Calculated properties

Crystal; Space group; Method; Result
UMn2Al10; Cmcm; r²SCAN; density of states at the Fermi level with spin-orbit coupling 0.50 per eV per atom
AlSc2B2; Cmmm, #65; r²SCAN; "Sc-site Vzz -1.53 ×10²¹ V/m²; (Vxx − Vyy)/Vzz at the Sc site 0.02; magnitude of e²qQ/h at the Sc site 8.16 MHz; highest Sc NQR frequency 1.75 MHz; Al-site Vzz -0.21 ×10²¹ V/m²; (Vxx − Vyy)/Vzz at the Al site 0.24"